Calculated properties

At the revPBE0 level, monoclinic Rb₂K₂AuBr₂Cl [No. 10] ((001) plane strained biaxially by +1.2%) shows a theoretical band gap of 4.59 eV. According to r2SCAN+rVV10, tetragonal IrGa₄Al [No. 140] (-3.6% (001) biaxial strain, out-of-plane dimension fixed) has a theoretical band gap of 0.00 eV. At the HSE06 level, Hg6SSeTe4 [P3m1] shows a theoretical band gap of 0.00 eV. According to WC, tetragonal CaIn₂Sb [No. 123] (external pressure of 4.5 GPa) has a density of states N(E) averaged over approximately E_F ± 0.2 eV of 0.437 states/eV per atom. At the r2SCAN level, trigonal InAlPSb [No. 156] (lattice parameters set to InGaPSb values) shows an avg. NN distance r_NN of 2.489 Å and an average distance from the Al site to its 4 nearest neighbors of 2.567 Å. At the HSE06 level, Ni7Ge [Fm-3m] shows a net magnetization of 0.66 Bohr magnetons per atom. At the BEEF-vdW level, tetragonal MnAu₄Mg₃ [No. 139] shows a mean atomic volume of 18.1 A^3/atom. At the PET-OMat-S (machine-learned potential) level, SnNi2AuIn2 [Cmmm] shows a mean atomic volume of 19.3 A^3/atom. According to PBEsol, tetragonal CaNiO₂ [No. 123] has a density of states N(E) averaged over approximately E_F ± 0.2 eV of 0.598 states/eV per atom and a spin polarization near E_F of -51.28 %. According to r2SCAN+D3(BJ), C6H5ClN2 [P-1] (at 6 GPa) has a lowest zone-centre optic mode frequency (negative when imaginary) of 74.02 cm⁻¹. According to PET-OMat-S (machine-learned potential), monoclinic AuInGeSe₂S₂ [No. 5] (-1.6% uniaxial strain parallel to [100]) has an energy difference ΔE with respect to the unstrained lattice of 1.372 meV per atom and a stress along the uniaxial loading direction (positive for tension) of -1.115 GPa. At the PBEsol level, monoclinic HfZrTiN₂ [No. 8] shows a formation enthalpy of -1.63 eV/atom. According to LDA, tetragonal Ni₄InSn₂Sb [No. 139] has a density of states N(E) averaged over approximately E_F ± 0.2 eV of 0.614 states/eV per atom. According to PBEsol, tetragonal ZnGaAlO₄ [No. 82] has a theoretical direct band gap of 2.843 eV. According to HSE06, rhombohedral Hf₂Mo₂C₃ [No. 166] has a density of states N(E) averaged over approximately E_F ± 0.2 eV of 0.432 states/eV per atom. At the r2SCAN level, orthorhombic MgMn₂Hg₂Te₅ [No. 44] (lattice parameters set to MgCd₂Hg₂Te₅ values) shows an avg. NN distance r_NN of 2.814 Å and an average distance from the Mn site to its 4 nearest neighbors of 2.788 Å. According to rVV10, COS [R3m] (at 3 GPa) has a direction-averaged hole mass m_h (harmonic mean) of 2.660 m_0. According to HSE06, rhombohedral W₂PtAl₃ [No. 166] has a theoretical band gap of 0.00 eV. At the r2SCAN level, tetragonal SmLa₂O₄Cl [No. 123] shows a density of states N(E) averaged over approximately E_F ± 0.2 eV of 0.611 states/eV per atom, a spin polarization near E_F of 100 % and a largest local magnetic moment (spin contribution) of 4.875 Bohr magnetons. According to PBEsol, orthorhombic CaLaPd₂Si₄ [No. 38] has a formation enthalpy of -0.80 eV/atom. According to LDA, tetragonal BaVNiAs₂ [No. 119] (parallel spin alignment) has a net magnetization of 0.19 Bohr magnetons per atom. At the PBEsol level, Cs2NaSbO4 [I-4] (remark: without LO-TO splitting) shows a top zone-centre optical mode of 714 cm⁻¹. According to rSCAN, hexagonal HfTi₃Sn₂ [No. 187] has a density of states N(E) averaged over approximately E_F ± 0.4 eV of 0.771 states/eV per atom. At the LDA level, trigonal In₂Te₃ [No. 156] shows a theoretical band gap of 0.00 eV. Measurements on In2Te3 (α, F-43m) find a band gap of 1.1 eV (298 K). According to r2SCAN, FeRh2Ga3 [P4/mmm] has a lowest zone-centre optic mode frequency (negative when imaginary) of 92.67 cm⁻¹. According to r2SCAN, monoclinic Au₂MgSiS₃Se [No. 8] has an effective mass of electrons of 0.48 m_0. According to DD-r2SCANH, Cd3ZnSe4 [P-43m] (on the lattice of Cd3ZnS4) has a theoretical direct band gap of 2.337 eV. At the MS0 level, monoclinic Ag₂Sb₂MnTe₆ [No. 12] shows a density of states N(E) averaged over approximately E_F ± 0.4 eV of 0.408 states/eV per atom, a spin polarization near E_F of 35.44 % and a largest local magnetic moment (spin contribution) of 4.123 Bohr magnetons. According to LDA, tetragonal FePd₆Sb [No. 123] ((001) plane strained biaxially by +3%) has a net magnetization of 0.54 Bohr magnetons per atom. At the HSE06 level, BaCa2Sn [Cmcm] shows a bulk modulus B of 23 GPa. At the r2SCAN level, Nb3Co2Cu [P4/mmm] shows a mass density of 8.985 g cm⁻³, an avg. NN distance r_NN of 2.661 Å, an a-axis length of 2.751 Å, a c-axis lattice parameter of 11.24 Å and a d_avg (Nb site to first-shell neighbours) of 2.829 Å. At the r2SCAN level, tetragonal NbRu₅Al₄ [No. 123] shows a formation enthalpy of -0.69 eV/atom.